Simulation summary

Compound; Case; Functional; Remark; Quadrupole coupling constant C_Q of ¹¹⁵In [MHz]
a-InGaZnO₄ (low density, 4.75 g/cc); In atom (bonded to 5 O at 2.05 to 2.15 Å), defect-free, quenched sample 6; r2SCAN with semicore states; "such values missed their lab check, which had only other elements; a learned potential made the glass"; 170